Cu_4/Si(100)-(2×1) with each dimer capped by one OH and one H, all OH groups lying along one side of the row (lowest form found, unreacted with the surface) was studied in HSE06+D3(BJ)//r2SCAN+rVV10 (remark: the same calculation in r2SCAN+rVV10 missed its lab check; an atom lies within the surface; may include a change of the surface itself; includes the cost of raising sunken adatoms to the surface; rests on an intact structure that is metastable against reacting with the surface), where its energy gain per atom on clustering of isolated adatoms (positive if clustering is favourable) equals 0.53 eV.

a 3-atom Ag cluster on graphene (lowest form found, unreacted with the surface) was studied in rev-vdW-DF2 (remark: the same calculation in r2SCAN+rVV10 missed its lab check; a cluster changed between flat and heaped in this method), where its energy gain per atom on clustering of isolated adatoms (positive if clustering is favourable) equals 0.93 eV, its energy cost of splitting off one atom as an isolated adatom equals 0.98 eV, its ΔE per atom relative to bulk metal equals 1.66 eV and its per-atom atomization energy of the supported cluster, to free atoms and the bare surface equals 1.11 eV.

Within HSE06+D3(BJ)//r2SCAN+rVV10, W_2/α-Al2O3(0001) (fluorinated surface, 15.3 bridging F nm⁻²) (lowest form found, unreacted with the surface) (remark: the same calculation in r2SCAN+rVV10 missed its lab check; the flat form isn't level) is found to have an energy gain per atom on clustering of isolated adatoms (positive if clustering is favourable) of 1.68 eV, an energy cost of splitting off one atom as an isolated adatom of 3.35 eV and a per-atom atomization energy of the supported cluster, to free atoms and the bare surface of 2.01 eV.

Within HSE06+D3(BJ)//r2SCAN+rVV10, a supported Pd_6 cluster on bare GaN(10-10) (lowest form found, unreacted with the surface) (remark: the same calculation in r2SCAN+rVV10 missed its lab check; a larger cell may hold a lower, longer shape) is found to have an energy gain per atom on clustering of isolated adatoms (positive if clustering is favourable) of 0.40 eV, a per-atom atomization energy of the supported cluster, to free atoms and the bare surface of 2.92 eV and an energy to split into supported clusters of 4 and 2 atoms of 0.92 eV.

Within r2SCAN+rVV10, Ru(0001)-supported Zn5 cluster (lowest form found, unreacted with the surface) (remark: this method missed its lab check; a larger cell may hold a lower, longer shape; the program warned about an electronic state) is found to have an energy gain per atom on clustering of isolated adatoms (positive if clustering is favourable) of 0.12 eV and an energy cost of splitting off one atom as an isolated adatom of 0.31 eV.

Within rev-vdW-DF2, a 5-atom Ag cluster on single-layer hexagonal BN (lowest form found, unreacted with the surface) (remark: the same calculation in r2SCAN+rVV10 missed its lab check; the program warned about an electronic state) is found to have an energy gain per atom on clustering of isolated adatoms (positive if clustering is favourable) of 1.23 eV, an energy cost of splitting off one atom as an isolated adatom of 1.50 eV, a ΔE per atom relative to bulk metal of 1.35 eV, a per-atom atomization energy of the supported cluster, to free atoms and the bare surface of 1.42 eV and an energy to split into supported clusters of 3 and 2 atoms of 1.62 eV.

Within RPBE, a 4-atom Ir cluster on Pt(111) (lowest form found, unreacted with the surface) (remark: the same calculation in r2SCAN+rVV10 missed its lab check) is found to have an energy gain per atom on clustering of isolated adatoms (positive if clustering is favourable) of 0.78 eV, an energy cost of splitting off one atom as an isolated adatom of 1.06 eV, a ΔE per atom relative to bulk metal of 1.44 eV, a per-atom atomization energy of the supported cluster, to free atoms and the bare surface of 5.09 eV and an energy to split into supported clusters of 2 and 2 atoms of 1.35 eV.

Within DFT (PBEsol), Mo(110)-supported Sn4 cluster (lowest form found, unreacted with the surface) (remark: the same calculation in r2SCAN+rVV10 missed its lab check) is found to have an energy gain per atom on clustering of isolated adatoms (positive if clustering is favourable) of 0.14 eV, an energy cost of splitting off one atom as an isolated adatom of 0.17 eV and an energy to split into supported clusters of 2 and 2 atoms of 0.12 eV.